compound	symmetry	method	result
Mn2O(PO4)2	Pnma	r²SCAN+U shifted to the HSE06 gap	refractive index at 589 nm (along a) 2.29; refractive index at 589 nm (along b) 2.40; refractive index at 589 nm (along c) 2.16
PdAuTeO6	C2/c	r²SCAN shifted to the HSE06 gap	refractive index at 589 nm (at 40° from c) 0.53; refractive index at 589 nm (at 45° from a) 2.44; refractive index at 589 nm (along b) 2.82
K3InPu2O9	P-3m1	r²SCAN shifted to the HSE06 gap	refractive index at 589 nm (across c) 2.36; refractive index at 589 nm (along c) 2.40
Tl3AtF2	P2_1/m	r²SCAN+rVV10 shifted to the HSE06 gap	refractive index at 589 nm (at 11° from a) 2.52; refractive index at 589 nm (along b) 2.56; refractive index at 589 nm (at 20° from c) 2.65
C8H12I2N4Se2	P-1	r²SCAN+rVV10 shifted to the HSE06 gap	refractive index at 589 nm (at 10° from c) 1.95; refractive index at 589 nm (nearly perpendicular to the bc plane) 1.97; refractive index at 589 nm (nearly perpendicular to the ac plane) 2.53
NaTlCa2F8	Pmmm	r²SCAN shifted to the HSE06 gap	refractive index at 589 nm (along a) 1.52; refractive index at 589 nm (along b) 1.54; refractive index at 589 nm (along c) 1.56
C17H9ClO3	P-1	r²SCAN+rVV10 shifted to the HSE06 gap	refractive index at 589 nm (at 27° from a) 1.76; refractive index at 589 nm (at 32° from c) 1.94; refractive index at 589 nm (at 21° from b) 2.08
C6H20FeN14O8	P-1	r²SCAN+rVV10 shifted to the HSE06 gap	refractive index at 589 nm (at 4° from a) 1.46; refractive index at 589 nm (at 24° from b) 1.68; refractive index at 589 nm (at 35° from c) 1.84
ordered Rb0.5K1.5NpTe3	C2/m	r²SCAN+rVV10 shifted to the HSE06 gap	refractive index at 589 nm (at 4° from c) 2.45; refractive index at 589 nm (at 24° from a) 2.80; refractive index at 589 nm (at 17° from b) 2.97
C19H13ClN2	P-1	r²SCAN+rVV10 shifted to the HSE06 gap	refractive index at 589 nm (at 22° from a) 1.58; refractive index at 589 nm (nearly perpendicular to the ab plane) 2.09; refractive index at 589 nm (at 27° from b) 2.30
PbBe2(PO4)2	P2_1/c	r²SCAN shifted to the HSE06 gap + SOC	refractive index at 589 nm (at 15° from c) 1.75; refractive index at 589 nm (along b) 1.76; refractive index at 589 nm (at 15° from a) 1.77
Cs3Bi2NpS6	C2/m	r²SCAN+rVV10 shifted to the HSE06 gap	refractive index at 589 nm (perpendicular to the ab plane) 2.52; refractive index at 589 nm (along a) 2.70; refractive index at 589 nm (along b) 2.70